SevenNet-0 (machine-learned potential) predicts that the (001) surface plane of beta-SbO2 (C2/c) (thickness t = 11.7 Å) has a surface formation energy of 1.19 J m-2. Experiment gives V (bcc, Im-3m) a mean surface energy of 2.5 J/m². PBEsol gives the (110) surface of V (Im-3m) (12.6 Å film) a surface formation energy of 2.70 J m-2. MACE-MPA-0 (machine-learned potential) gives the (110) surface plane of Li2PtSb (lithium platinum antimonide) (F-43m) (thickness t = 9.0 Å) a surface formation energy of 0.60 J m-2. In the lab, ZrO2 (monoclinic, P21/c) shows a mean surface energy of 1.9 J/m² (surface enthalpy, derived from experimental data). rigid-ion Morse (force field) gives the (010) surface plane of monoclinic ZrO2 (P21/c) (thickness t = 7.9 Å) a surface formation energy of 3.82 J m-2. Measurements on Ag (Fm-3m) find a mean surface energy of 1.14 J/m² (crystal-vapor). PBEsol gives the (10-10) surface of hcp Ag (P63/mmc) (7.5 Å film) a surface formation energy of 1.03 J m-2. PBEsol predicts that the (11-20) surface plane of intermetallic TaCu (R-3m) (thickness t = 5.5 Å) has a surface formation energy of 2.16 J m-2. r2SCAN predicts that the (101) surface plane of SrCu2As2 (strontium copper arsenide) (I4/mmm) (thickness t = 11.6 Å) (remark: doubtful: it includes the strain energy of another functional's geometry) has a surface formation energy of 0.65 J m-2. r2SCAN predicts that the (11-20) surface plane of NaLaOSe (R3m) (thickness t = 8.0 Å) (remark: doubtful: it includes the strain energy of another functional's geometry) has a surface formation energy of 0.46 J m-2. PET-OMAD-S (machine-learned potential) gives the (100) surface plane of ordered PtGe0.5Si0.5 (Pmn21) (thickness t = 7.3 Å) a surface formation energy of 1.53 J m-2. PBEsol predicts that the (11-20) surface plane of delafossite LaCuO2 (R-3m) (thickness t = 5.7 Å) has a surface formation energy of 0.83 J m-2. LDA gives the (110) surface plane of Ti2NbN3 (titanium niobium nitride) (I4/mmm) (thickness t = 4.3 Å) (remark: doubtful: it includes the strain energy of another functional's geometry) a surface formation energy of 1.79 J m-2. LDA gives the (10-10) surface plane of Co2NiSi6 (cobalt nickel silicide) (P-3m1) (thickness t = 9.7 Å) a surface formation energy of 2.25 J m-2. SevenNet-l3i5 (machine-learned potential) gives the (10-10) surface plane of B4 ZnO (thickness t = 5.6 Å) a surface formation energy of 0.79 J m-2. RPBE gives the (101) surface plane of intermetallic W2Ni (I4/mmm) (thickness t = 8.9 Å) a surface formation energy of 2.63 J m-2. PET-OMAD-S+D3(BJ) (machine-learned potential) predicts that the (001) surface plane of ReSTe (F-43m) (thickness t = 10.0 Å) has a surface formation energy of 1.01 J m-2. PET-MAD-S 1.6 (machine-learned potential) gives the (0001) surface of covellite CuS (P63/mmc) (21.6 Å film) a surface formation energy of 0.69 J m-2.